Computed values

According to PBEsol on r2SCAN geometries, migration of the Mn interstitial in vanadium mononitride (VN) [#187] (remark: not checked against measurements; a lower path may be missing) has a migration barrier (along [001]) of 1.77 eV, a upper bound on the migration barrier (in all three dimensions) of 2.26 eV and a solution energy at the highest saddle (against bulk Mn) of 9.56 eV. According to optB86b-vdW on r2SCAN geometries, migration of the Cu interstitial in dipalladium silicide (Pd2Si) [#189] (remark: not checked against measurements; the whole cell distorts, so it may depend on the cell's size; a lower path may be missing) has a migration barrier (within the (001) plane) of 1.88 eV, a migration barrier (in all three dimensions) of 2.99 eV and a solution energy at the highest saddle (against bulk Cu) of 2.26 eV. At the RPBE on r2SCAN geometries level, vacancy-mediated migration of Sb in ditantalum carbide (Ta2C) [#164] (replacing tantalum, with a tantalum-site vacancy as its partner) (remark: not checked against measurements; activation energies built on it missed their lab check) shows a migration barrier (within the (001) plane) of 4.98 eV, a upper bound on the migration barrier (in all three dimensions) of 6.49 eV and a top of the highest hop in which the guest moves (above the lowest guest-vacancy pair) of 4.98 eV. At the RPBE level, diffusion of the pair of substitutional Fe and a vacancy on Ti sites along the Σ3 (112)[1-10] symmetric tilt grain boundary in rock-salt TiN (remark: not checked against measurements) shows a migration barrier (along [1-10]) of 2.27 eV, a migration barrier (along [11-1]) of 3.64 eV, a migration barrier in the easiest direction minus the bulk's of -0.51 eV and a migration barrier in the easiest direction minus the bulk's, plus the segregation energy of -1.95 eV. At the RPBE level, diffusion of the pair of substitutional Ta and a vacancy on Ni sites along the Σ3 (111)[1-10] symmetric tilt grain boundary in CsCl-type NiAl (remark: not checked against measurements; the defect's lowest form includes an antisite, and might come apart; a lower path may exist) shows a migration barrier (along [1-10]) of 2.64 eV, a migration barrier (along [11-2]) of 2.64 eV, a migration barrier in the easiest direction minus the bulk's of 0.27 eV and a migration barrier in the easiest direction minus the bulk's, plus the segregation energy of -1.06 eV. At the optB86b-vdW on r2SCAN geometries level, Si migration by the interstitial mechanism in TaN [P-62m] (remark: not checked against measurements; a lower path may be missing) shows a migration barrier (along [001]) of 3.21 eV, a upper bound on the migration barrier (in all three dimensions) of 3.45 eV and a migration barrier as a true interstitial, never resting on a host atom's site of 0.94 eV. According to PBEsol on r2SCAN geometries, vacancy-mediated migration of vanadium in Al3Ru2 [#139] (replacing ruthenium, with a ruthenium-site vacancy as its partner) (remark: not checked against measurements; an upper bound; activation energies built on it missed their lab check) has a migration barrier (within the (001) plane) of 3.31 eV, a upper bound on the migration barrier (in all three dimensions) of 6.50 eV and a top of the highest hop in which the guest moves (above the lowest guest-vacancy pair) of 2.85 eV. At the optB86b-vdW on r2SCAN geometries level, vacancy-mediated migration of Li in niobium(IV) carbide (NbC) [#225] (replacing niobium, with a niobium-site vacancy as its partner) (remark: not checked against measurements; activation energies built on it missed their lab check) shows a migration barrier (in all three dimensions) of 4.43 eV and a top of the highest hop in which the guest moves (above the lowest guest-vacancy pair) of 1.85 eV.